We ran PBE+D3(BJ) on nevskite (BiSe) (P-3m1) and found that its E$_f$ is -0.33 eV/atom. Experiment gives it a formation enthalpy of -44 kJ/mol (298.15 K, solution calorimetry).
We ran rev-vdW-DF2 on hexagonal SnCuAu$_2$ (P$\bar{6}$m2) and found that its E$_f$ is 0.03 eV/atom.